{"compound": "MoCoGe(001)", "space_group": "#62", "system": "3.5 Å thick", "method": "DFT-HSE06", "remark": "doubtful", "WF [eV]": 4.49}
{"compound": "CaLa2RhS5O", "space_group": "#1", "method": "DFT-r2SCAN", "nearest-neighbor distance averaged over S atoms [Å]": 2.395}
{"compound": "RhNi4Cu4(001)", "space_group": "#139", "system": "3.5 Å thick", "method": "DFT-r2SCAN", "mean density of states in a window of roughly ±0.2 eV centred on EF [states/eV per atom]": 0.849, "spin polarization near the Fermi level [%]": -55.84, "highest spin moment of any atom [μ_B]": 0.796}
{"compound": "V4GaSiN2", "space_group": "#187", "system": "substitutional In on the vanadium site (site 1 of 2), 1 out of 16", "method": "rSCAN", "remark": "doubtful: it includes the strain energy of another functional's geometry", "substitution energy E_sub [eV]": 4.34}
{"compound": "Ca2MgZn3", "space_group": "P63/mmc", "system": "Cu substituting for Mg, 1 in 6", "method": "HSEsol", "mean density of states in a window of roughly ±0.4 eV centred on EF [states/eV per atom]": 0.435}
{"compound": "ZrCoSi(100)", "space_group": "#129", "system": "5.6 Å thick", "method": "DFT-r2SCAN", "WF [eV]": 3.89}
{"compound": "Cs2SnHg2Te4(010)", "space_group": "#12", "system": "7.0 Å thick", "method": "DFT-r2SCAN", "ionization potential (IP) [eV]": 3.80}
{"compound": "CaLa2HfO6(010)", "space_group": "#14", "system": "9.0 Å thick", "method": "BEEF-vdW", "remark": "doubtful: it includes the strain energy of another functional's geometry", "surface energy per unit area [J/m²]": 1.04}
{"compound": "Li5AgV2S6Se2", "space_group": "#8", "method": "DFT-PBEsol", "strong-absorption onset (α = 10 μm⁻¹) [eV]": 2.232, "reflectivity at 589 nm [%]": 21.83, "refractive index at 589 nm": 2.715, "optical extinction coefficient at a wavelength of 589 nm": 0.304, "refractive index at 193 nm": 1.780, "optical extinction coefficient at a wavelength of 193 nm": 0.719}
{"compound": "Ba2SrNBi", "space_group": "#123", "system": "neutral Li at an interstitial site, 30-atom supercell, referenced to the pure elements", "method": "DFT-PBEsol", "remark": "doubtful", "E_form [eV]": 0.70}
{"compound": "Au3Ag2(110)", "space_group": "#83", "system": "18.0 Å thick", "method": "DFT-r2SCAN", "mean density of states in a window of roughly ±0.2 eV centred on EF [states/eV per atom]": 0.243}
{"compound": "Li2ClBr", "space_group": "P-4m2", "system": "neutral Cl vacancy, 32-atom cell, from the pure elements", "method": "PBEsol+D3(BJ)", "remark": "doubtful: it includes the strain energy of another functional's geometry", "E_form [eV]": 5.11}
{"compound": "Cu3NiAl4", "space_group": "P4/mmm", "method": "MS-B86bl", "computed electronic band gap [eV]": 0.00}
{"compound": "Mo3Co3Al2", "space_group": "#155", "system": "substitutional In on the Al site, 1 out of 8", "method": "BEEF-vdW", "remark": "doubtful: it includes the strain energy of another functional's geometry", "substitution energy E_sub [eV]": 1.32}
{"compound": "Ti2V3C4", "space_group": "#12", "system": "substitutional W on the vanadium site (5-fold site), 1 out of 9", "method": "MACE-MPA-0 (machine-learned potential)", "substitution energy E_sub [eV]": 0.71}
{"compound": "Cs2PbBrI3", "space_group": "Immm", "method": "DFT-PBEsol", "computed electronic band gap [eV]": 1.72}
{"compound": "TaSi2", "space_group": "#153", "system": "substitutional Ag on the Ta site, 1 out of 9", "method": "DFT-r2SCAN", "lattice parameter a [Å]": 4.763, "lattice parameter c [Å]": 6.643, "average bond length at the dopant site (10 nearest neighbors) [Å]": 2.762, "change in cell volume per atom [%]": 0.815}
{"compound": "Ga5Al2N5AsP", "space_group": "#8", "method": "DFT-PBEsol", "ΔHf [eV per atom]": -0.52}
{"compound": "Ti2VSi2Ge", "space_group": "#65", "method": "PET-MAD-S 1.6 (machine-learned potential)", "bulk elastic modulus [GPa]": 133}
{"compound": "Au2Cu3InSn6(10-10)", "space_group": "#164", "system": "7.4 Å thick", "method": "WC", "remark": "doubtful", "mean density of states in a window of roughly ±0.2 eV centred on EF [states/eV per atom]": 0.386}
{"compound": "Cs2PbPdCl6", "space_group": "#225", "system": "neutral Cl-site vacancy, calculated in a cell of 40 atoms", "method": "DFT-HSE06", "mean density of states in a window of roughly ±0.4 eV centred on EF [states/eV per atom]": 0.293}
{"compound": "Y4SiAsS2", "space_group": "P2/m", "system": "Ge substituting for Si, 1 in 4", "method": "DFT (LDA)", "remark": "doubtful: it includes the strain energy of another functional's geometry", "substitution energy E_sub [eV]": -0.34}
{"compound": "TaAu5", "space_group": "C2/m", "method": "EAM (force field)", "remark": "doubtful: it relaxed to a cell whose proportions differ from the given one's by over 8%", "volume [Å³ per atom]": 17.4}
{"compound": "Hf3GaC2", "space_group": "#194", "system": "neutral N at an interstitial site, 36-atom supercell, referenced to the pure elements", "method": "MACE-MPA-0 (machine-learned potential)", "E_form [eV]": -0.83}